Al5Ni4Ru (space group P4/m) | r²SCAN | DOS near E_F (about ±0.4 eV): 0.442 states/eV per atom